{"compound": "C-substituted SiGe (F-43m, 0.926% C occupancy on the Si site, 2.2×10²⁰ cm⁻³)", "system": "atomically ordered alloy, neutral dopants on a regular lattice, r2SCAN cell of the dopant-free crystal, SOC off", "method": "LAK on r2SCAN geometries", "remark": "not checked against measurements", "dopant scattering potential for electrons (rms matrix element times cell volume, between states 0.38 Å⁻¹ apart and 0.00 eV from the band edge) [eV Å³]": 4}
{"compound": "SnO2:Hf (P42/mnm, 3.12% of Sn sites, [Hf] = 8.6×10²⁰ cm⁻³)", "system": "periodic dopants in the neutral charge state, lattice vectors of the r2SCAN-relaxed undoped host, spin-orbit effects omitted", "method": "HSE06 on r2SCAN geometries", "remark": "not checked against measurements", "dopant scattering potential for electrons (rms matrix element times cell volume, between states 0.66 Å⁻¹ apart and 1.28 eV from the band edge) [eV Å³]": 66}
{"compound": "H-doped β-Ga2O3 (C2/m, 5.56% of O sites substituted, 3.2×10²¹ cm⁻³)", "system": "periodically repeated neutral dopants, site with 3 Ga neighbors (1 tetrahedrally coordinated), r2SCAN lattice constants of the pristine host, site symmetry m, no SOC", "method": "LAK on r2SCAN geometries", "remark": "not checked against measurements; another form is close in energy, and other methods may prefer it; its carriers are neither clearly free nor bound", "dopant scattering potential for electrons (rms matrix element times cell volume, between states 0.87 Å⁻¹ apart and 1.74 eV from the band edge) [eV Å³]": 150}
{"compound": "InGaZnO4 (R3m) with Al on 25% of the Zn sites (3.1×10²¹ cm⁻³)", "system": "crystal with Ga and Zn in separate layers, periodic array of neutral dopants, at the undoped r2SCAN lattice, no spin-orbit coupling", "method": "r²SCAN", "remark": "not checked against measurements", "dopant scattering potential for electrons (rms matrix element times cell volume, between states 1.12 Å⁻¹ apart and 2.69 eV from the band edge) [eV Å³]": 4}
{"compound": "In2O3 (Ia-3) with Al on 1.56% of the In sites (4.8×10²⁰ cm⁻³)", "system": "periodic array of neutral dopants, site beside 6 O, at the undoped r2SCAN lattice, site symmetry -3, no spin-orbit coupling", "method": "TASK on r2SCAN geometries", "remark": "not checked against measurements; another form is close in energy, and other methods may prefer it", "dopant scattering potential for electrons (rms matrix element times cell volume, between states 0.54 Å⁻¹ apart and 0.99 eV from the band edge) [eV Å³]": 45}
{"compound": "ZnO (P63mc) with Zr on 2.78% of the Zn sites (1.2×10²¹ cm⁻³)", "system": "periodic array of neutral dopants, at the undoped r2SCAN lattice, no spin-orbit coupling", "method": "LAK on r2SCAN geometries", "remark": "not checked against measurements", "dopant scattering potential for electrons (rms matrix element times cell volume, between states 0.60 Å⁻¹ apart and 1.05 eV from the band edge) [eV Å³]": 20}
{"compound": "Hf-doped InGaZnO4 (R3m, 6.25% of Zn sites, 7.7×10²⁰ cm⁻³)", "system": "Ga and Zn ordered into separate layers, periodic impurities in the neutral charge state, lattice vectors from r2SCAN before doping, SOC off", "method": "LAK on r2SCAN geometries", "remark": "not checked against measurements", "dopant scattering potential for electrons (rms matrix element times cell volume, between states 0.60 Å⁻¹ apart and 1.09 eV from the band edge) [eV Å³]": 20}
{"compound": "Si (Fd-3m) with Te on 3.12% of the Si sites (1.5×10²¹ cm⁻³)", "system": "periodic array of neutral dopants, at the undoped r2SCAN lattice, no spin-orbit coupling", "method": "HSE06 on r2SCAN geometries", "remark": "not checked against measurements", "dopant scattering potential for electrons (rms matrix element times cell volume, between states 1.15 Å⁻¹ apart and 0.13 eV from the band edge) [eV Å³]": 84}
{"compound": "β-Ga2O3 (C2/m) with Hf on 2.5% of the Ga sites (9.5×10²⁰ cm⁻³)", "system": "periodic array of neutral dopants, site beside 6 O, at the undoped r2SCAN lattice, no spin-orbit coupling", "method": "r²SCAN", "remark": "not checked against measurements", "dopant scattering potential for electrons (rms matrix element times cell volume, between states 0.67 Å⁻¹ apart and 1.19 eV from the band edge) [eV Å³]": 16}
{"compound": "SnO2:F (P42/mnm, 1.56% of O sites, [F] = 8.6×10²⁰ cm⁻³)", "system": "periodic dopants in the neutral charge state, lattice vectors of the r2SCAN-relaxed undoped host, spin-orbit effects omitted", "method": "LAK on r2SCAN geometries", "remark": "not checked against measurements", "dopant scattering potential for electrons (rms matrix element times cell volume, between states 0.66 Å⁻¹ apart and 1.28 eV from the band edge) [eV Å³]": 59}
{"compound": "tungsten-doped In2O3 (Ia-3) containing 9.5×10²⁰ cm⁻³ of substitutional W_In (3.12% of that sublattice)", "system": "neutral dopant in a periodic supercell, site coordinated by 6 O, undoped r2SCAN lattice parameters, site symmetry 2, without SOC", "method": "LAK on r2SCAN geometries", "remark": "not checked against measurements; another form is close in energy, and other methods may prefer it", "dopant scattering potential for electrons (rms matrix element times cell volume, between states 0.62 Å⁻¹ apart and 1.21 eV from the band edge) [eV Å³]": 38}
{"compound": "silicon-doped In2O3 (Ia-3) containing 9.5×10²⁰ cm⁻³ of substitutional Si_In (3.12% of that sublattice)", "system": "neutral dopant in a periodic supercell, site coordinated by 6 O, undoped r2SCAN lattice parameters, site symmetry -3, without SOC", "method": "LAK on r2SCAN geometries", "remark": "not checked against measurements; another form is close in energy, and other methods may prefer it", "dopant scattering potential for electrons (rms matrix element times cell volume, between states 0.62 Å⁻¹ apart and 1.21 eV from the band edge) [eV Å³]": 16}
{"compound": "Bi-substituted InAs (F-43m, 3.12% Bi occupancy on the As site, 5.6×10²⁰ cm⁻³)", "system": "non-SOC calculation, ordered array of charge-neutral dopants, undoped r2SCAN+rVV10 cell parameters", "method": "r²SCAN", "remark": "not checked against measurements", "dopant scattering potential for electrons (rms matrix element times cell volume, between states 0.90 Å⁻¹ apart and 1.27 eV from the band edge) [eV Å³]": 61}
{"compound": "N-substituted SiGe (F-43m, 3.7% N occupancy on the Si site, 8.7×10²⁰ cm⁻³)", "system": "atomically ordered alloy, neutral dopants on a regular lattice, r2SCAN cell of the dopant-free crystal, SOC off", "method": "HSE06 on r2SCAN geometries", "remark": "not checked against measurements", "dopant scattering potential for electrons (rms matrix element times cell volume, between states 1.07 Å⁻¹ apart and 0.12 eV from the band edge) [eV Å³]": 25}
{"compound": "Sc-doped β-Ga2O3 (C2/m, 8.33% of Ga sites substituted, 3.2×10²¹ cm⁻³)", "system": "neutral impurity under periodic boundary conditions, site surrounded by 6 O, cell held at the undoped r2SCAN lattice, without spin-orbit coupling", "method": "TASK on r2SCAN geometries", "remark": "not checked against measurements", "dopant scattering potential for electrons (rms matrix element times cell volume, between states 0.87 Å⁻¹ apart and 1.74 eV from the band edge) [eV Å³]": 29}
{"compound": "4H-SiC (P63mc) with Sb on 0.781% of the Si sites (3.8×10²⁰ cm⁻³)", "system": "periodic array of neutral dopants, site beside 4 C (hexagonal), at the undoped r2SCAN lattice, site symmetry 3m, no spin-orbit coupling", "method": "LAK on r2SCAN geometries", "remark": "not checked against measurements; another form is close in energy, and other methods may prefer it", "dopant scattering potential for electrons (rms matrix element times cell volume, between states 1.18 Å⁻¹ apart and 0.00 eV from the band edge) [eV Å³]": 6}
{"compound": "tellurium-doped silicon (Fd-3m) with a substitutional dopant concentration of 7.7×10²⁰ cm⁻³ (1.56 at.%)", "system": "periodic dopants in the neutral charge state, lattice vectors of the r2SCAN-relaxed undoped host, spin-orbit effects omitted", "method": "LAK on r2SCAN geometries", "remark": "not checked against measurements", "dopant scattering potential for electrons (rms matrix element times cell volume, between states 0.58 Å⁻¹ apart and 0.04 eV from the band edge) [eV Å³]": 28}
{"compound": "GaN (P63mc) at a doping level of 1.2×10²¹ cm⁻³ (2.78% substitution of N by S)", "system": "periodic dopants in the neutral charge state, lattice vectors of the r2SCAN-relaxed undoped host, spin-orbit effects omitted", "method": "LAK on r2SCAN geometries", "remark": "not checked against measurements", "dopant scattering potential for electrons (rms matrix element times cell volume, between states 0.61 Å⁻¹ apart and 1.21 eV from the band edge) [eV Å³]": 39}
{"compound": "GaN:Te (P6_3mc, N_Te = 9.2×10²⁰ cm⁻³, substitutional on 2.08% of the N sublattice)", "system": "periodic dopants in the neutral charge state, lattice vectors of the r2SCAN-relaxed undoped host, spin-orbit effects omitted", "method": "r²SCAN", "remark": "not checked against measurements", "dopant scattering potential for electrons (rms matrix element times cell volume, between states 0.61 Å⁻¹ apart and 1.21 eV from the band edge) [eV Å³]": 91}
{"compound": "La-doped β-Ga2O3 (C2/m, 8.33% of Ga sites substituted, 3.2×10²¹ cm⁻³)", "system": "neutral impurity under periodic boundary conditions, site surrounded by 6 O, cell held at the undoped r2SCAN lattice, without spin-orbit coupling", "method": "TASK on r2SCAN geometries", "remark": "not checked against measurements", "dopant scattering potential for electrons (rms matrix element times cell volume, between states 0.87 Å⁻¹ apart and 1.74 eV from the band edge) [eV Å³]": 42}
{"compound": "GaN:Se (P6_3mc, N_Se = 9.2×10²⁰ cm⁻³, substitutional on 2.08% of the N sublattice)", "system": "periodic dopants in the neutral charge state, lattice vectors of the r2SCAN-relaxed undoped host, spin-orbit effects omitted", "method": "HSE06 on r2SCAN geometries", "remark": "not checked against measurements", "dopant scattering potential for electrons (rms matrix element times cell volume, between states 0.61 Å⁻¹ apart and 1.21 eV from the band edge) [eV Å³]": 64}
{"compound": "heavily Sb-doped Si3Ge (P-4m2) with 3.12% substitution on the Ge sublattice (3.8×10²⁰ cm⁻³)", "system": "atomically ordered alloy, neutral dopants on a regular lattice, r2SCAN cell of the dopant-free crystal, SOC off", "method": "TASK on r2SCAN geometries", "remark": "not checked against measurements", "dopant scattering potential for electrons (rms matrix element times cell volume, between states 0.57 Å⁻¹ apart and 0.21 eV from the band edge) [eV Å³]": 13}
{"compound": "SnO2 (P42/mnm) with W on 2.08% of the Sn sites (5.7×10²⁰ cm⁻³)", "system": "periodic array of neutral dopants, at the undoped r2SCAN lattice, no spin-orbit coupling", "method": "r²SCAN", "remark": "not checked against measurements", "dopant scattering potential for electrons (rms matrix element times cell volume, between states 0.57 Å⁻¹ apart and 1.07 eV from the band edge) [eV Å³]": 37}
{"compound": "ZnO (P63mc) at a doping level of 2.6×10²¹ cm⁻³ (6.25% substitution of Zn by Be)", "system": "periodic dopants in the neutral charge state, lattice vectors of the r2SCAN-relaxed undoped host, spin-orbit effects omitted", "method": "TASK on r2SCAN geometries", "remark": "not checked against measurements", "dopant scattering potential for electrons (rms matrix element times cell volume, between states 0.60 Å⁻¹ apart and 1.05 eV from the band edge) [eV Å³]": 39}
{"compound": "Sb-doped 4H-SiC (P6₃mc, 1.3×10²¹ cm⁻³, 2.78% of Si sites substituted)", "system": "ordered neutral k-site dopants, 4 C neighbors, undoped-host lattice (r2SCAN), site sym. 3m, w/o SOC", "method": "HSE06 on r2SCAN geometries", "remark": "not checked against measurements; another form is close in energy, and other methods may prefer it", "dopant scattering potential for electrons (rms matrix element times cell volume, between states 0.79 Å⁻¹ apart and 0.40 eV from the band edge) [eV Å³]": 9}
{"compound": "2H-WS2 (P63/mmc) with Br on 6.25% of the S sites (2.3×10²¹ cm⁻³)", "system": "bulk layered crystal, periodic array of neutral dopants, at the undoped r2SCAN+rVV10 lattice, no spin-orbit coupling", "method": "r2SCAN on r2SCAN+rVV10 geometries", "remark": "not checked against measurements", "dopant scattering potential for electrons (rms matrix element times cell volume, between states 1.14 Å⁻¹ apart and 0.01 eV from the band edge) [eV Å³]": 44}
{"compound": "heavily doped InGaZnO4 (R3m) in which 3.1×10²¹ scandium atoms per cm³ replace 25% of the indium atoms", "system": "Ga and Zn ordered into separate layers, periodic impurities in the neutral charge state, lattice vectors from r2SCAN before doping, SOC off", "method": "r²SCAN", "remark": "not checked against measurements", "dopant scattering potential for electrons (rms matrix element times cell volume, between states 1.12 Å⁻¹ apart and 2.69 eV from the band edge) [eV Å³]": 9}
{"compound": "Se-substituted InAs (F-43m, 3.12% Se occupancy on the As site, 5.6×10²⁰ cm⁻³)", "system": "non-SOC calculation, ordered array of charge-neutral dopants, undoped r2SCAN+rVV10 cell parameters", "method": "TASK on r2SCAN geometries", "remark": "not checked against measurements", "dopant scattering potential for electrons (rms matrix element times cell volume, between states 0.90 Å⁻¹ apart and 1.27 eV from the band edge) [eV Å³]": 49}
{"compound": "F-43m GaAs with [Si_Ga] = 1.4×10²¹ cm⁻³ (6.25% of Ga sites)", "system": "periodic dopants in the neutral charge state, lattice vectors of the r2SCAN-relaxed undoped host, spin-orbit effects omitted", "method": "HSE06 on r2SCAN geometries", "remark": "not checked against measurements", "dopant scattering potential for electrons (rms matrix element times cell volume, between states 1.11 Å⁻¹ apart and 0.41 eV from the band edge) [eV Å³]": 39}
{"compound": "heavily As-doped Si3Ge (P-4m2) with 6.25% substitution on the Ge sublattice (7.5×10²⁰ cm⁻³)", "system": "atomically ordered alloy, neutral dopants on a regular lattice, r2SCAN cell of the dopant-free crystal, SOC off", "method": "LAK on r2SCAN geometries", "remark": "not checked against measurements", "dopant scattering potential for electrons (rms matrix element times cell volume, between states 0.57 Å⁻¹ apart and 0.21 eV from the band edge) [eV Å³]": 23}
{"compound": "heavily Bi-doped Si3Ge (P-4m2) with 2.08% substitution on the Ge sublattice (2.5×10²⁰ cm⁻³)", "system": "atomically ordered alloy, neutral dopants on a regular lattice, r2SCAN cell of the dopant-free crystal, SOC off", "method": "TASK on r2SCAN geometries", "remark": "not checked against measurements", "dopant scattering potential for electrons (rms matrix element times cell volume, between states 0.38 Å⁻¹ apart and 0.18 eV from the band edge) [eV Å³]": 140}
{"compound": "arsenic-doped silicon (Fd-3m) with a substitutional dopant concentration of 3.9×10²⁰ cm⁻³ (0.781 at.%)", "system": "periodic dopants in the neutral charge state, lattice vectors of the r2SCAN-relaxed undoped host, spin-orbit effects omitted", "method": "r²SCAN", "remark": "not checked against measurements", "dopant scattering potential for electrons (rms matrix element times cell volume, between states 0.58 Å⁻¹ apart and 0.04 eV from the band edge) [eV Å³]": 30}